Formula	Space group	System	Functional	Energy relative to the unstrained cell [meV/atom]	Mean in-plane stress, positive in tension [GPa]
trigonal Bi2SbSe3	P3m1	biaxially strained by -1% in the (0001) plane	PET-OMAD-S+D3(BJ) (machine-learned potential)	0.749	-0.453